First-principles data

Q: What does r2SCAN+rVV10 give for the reaction Ru(EtCp)(dmpd) → C14H19Ru* + H* (by C-H scission, with the H going to the surface's N; Ru(EtCp)(dmpd) = (2,4-dimethylpentadienyl)(ethylcyclopentadienyl)ruthenium) on clean distorted cubic-phase TaN(100) (1.54 nm² cell) (remark: a structure isn't fully relaxed; the ideal slab's distortion is peculiar to this cell)?
A: The dTS(H–N) of the bond formed in the reaction is 1.29 Å, the C–H separation at the saddle point for the bond that breaks is 1.47 Å and the lower bound on the imaginary frequency of the transition state is 1428 cm^-1.

Q: What does r2SCAN+rVV10 give for the reaction Si-H* + Hf(NEtMe)4 → Si-Hf(NEtMe)3* + HNEtMe (Hf(NEtMe)4 = tetrakis(ethylmethylamido)hafnium) on 2×1 reconstruction of the Si0.5Ge0.5 (100) surface terminated with one hydrogen per dimerized atom (1.22 nm² cell) (remark: one random arrangement of the alloy)?
A: The dTS(H–N) of the bond formed in the reaction is 1.34 Å, the dTS(Hf–Si) of the bond formed in the reaction is 4.46 Å, the Si–H separation at the saddle point for the bond that breaks is 1.81 Å and the lower bound on the imaginary frequency of the transition state is 942 cm^-1.

Task: estimate the r2SCAN+rVV10 result for the reaction O-H* + Mo(NMe2)4 → O-Mo(NMe2)3* + HNMe2 (Mo(NMe2)4 = tetrakis(dimethylamido)molybdenum) on amorphous HfO2 with 6.7 OH per nm² (1.19 nm² cell) (remark: its electronic state is in doubt; one patch of a glass that a learned potential made).
Answer: dTS(H–N) of the bond formed in the reaction 1.32 Å, dTS(Mo–O) of the bond formed in the reaction 2.28 Å, O–H separation at the saddle point for the bond that breaks 1.18 Å, Mo–N separation at the saddle point for the bond that breaks 2.20 Å, lower bound on the imaginary frequency of the transition state 834 cm^-1 and zero-point vibrational energy (ZPVE) correction to the transition-state energy vs separated reactants 0.09 eV

Task: estimate the r2SCAN+rVV10 result for the reaction N-H* + Hf(NEtMe)4 → N-Hf(NEtMe)3* + HNEtMe (Hf(NEtMe)4 = tetrakis(ethylmethylamido)hafnium) on α-cristobalite SiO2(101) slab terminated with NH2 at 4.9 groups/nm² (1.63 nm² cell) (remark: the slab has a lower form; the surface is metastable, as it has a lower form).
Answer: dTS(H–N) of the bond formed in the reaction 1.35 Å, dTS(Hf–N) of the bond formed in the reaction 2.43 Å, N–H separation at the saddle point for the bond that breaks 1.27 Å, Hf–N separation at the saddle point for the bond that breaks 2.26 Å, lower bound on the imaginary frequency of the transition state 1160 cm^-1 and zero-point vibrational energy (ZPVE) correction to the transition-state energy vs separated reactants -0.01 eV

Q: What does r2SCAN+rVV10 give for the reaction O-H* + Mo(NtBu)2(NMe2)2 → O-Mo(NtBu)(NHtBu)(NMe2)2* (Mo(NtBu)2(NMe2)2 = bis(tert-butylimido)bis(dimethylamido)molybdenum) on wz-CoO(0001) with 5.7 bridging OH nm⁻², as a model of the native oxide on cobalt (1.40 nm² cell)?
A: The dTS(H–N) of the bond formed in the reaction is 1.26 Å, the dTS(Mo–O) of the bond formed in the reaction is 2.25 Å, the O–H separation at the saddle point for the bond that breaks is 1.26 Å and the lower bound on the imaginary frequency of the transition state is 1363 cm^-1.

Q: What does r2SCAN+rVV10 give for the reaction LaCp3 → C15H14La* + H* (by C-H scission, with the H going to the surface's N; LaCp3 = tris(cyclopentadienyl)lanthanum) on clean (100) surface of TiN (1.16 nm² cell)?
A: The dTS(H–N) of the bond formed in the reaction is 1.21 Å, the C–H separation at the saddle point for the bond that breaks is 1.48 Å and the lower bound on the imaginary frequency of the transition state is 914 cm^-1.

Task: estimate the r2SCAN+rVV10 result for the reaction Mo(NtBu)2(NMe2)* + H2 → MoH(NtBu)2* + HNMe2 on β-Si3N4(0001) with 6.0 OH and 6.0 NH per nm², carrying the product of O-H* + Mo(NtBu)2(NMe2)2 → O-Mo(NtBu)2(NMe2)* + HNMe2 (1.50 nm² cell) (remark: the precursor's own reaction is doubtful; the reference surface relaxed to a lower form; the slab has a lower form).
Answer: dTS(H–N) of the bond formed in the reaction 1.42 Å, dTS(Mo–H) of the bond formed in the reaction 1.89 Å, transition-state distance of the cleaved H-H bond 0.98 Å, Mo–N separation at the saddle point for the bond that breaks 2.12 Å, lower bound on the imaginary frequency of the transition state 1199 cm^-1 and zero-point vibrational energy (ZPVE) correction to the transition-state energy vs separated reactants 0.12 eV

Q: What does r2SCAN+rVV10 give for the reaction N-H* + HfCp(NMe2)3 → N-Hf(C5H5)(NMe2)2* + HNMe2 (HfCp(NMe2)3 = (cyclopentadienyl)tris(dimethylamido)hafnium) on Si(100)-2×1 fully covered by H–Si–Si–NH2 dimers with the same orientation along the row (1.18 nm² cell)?
A: The dTS(H–N) of the bond formed in the reaction is 1.35 Å, the dTS(Hf–N) of the bond formed in the reaction is 2.41 Å, the N–H separation at the saddle point for the bond that breaks is 1.26 Å, the Hf–N separation at the saddle point for the bond that breaks is 2.28 Å, the lower bound on the imaginary frequency of the transition state is 1116 cm^-1 and the zero-point vibrational energy (ZPVE) correction to the transition-state energy vs separated reactants is -0.01 eV.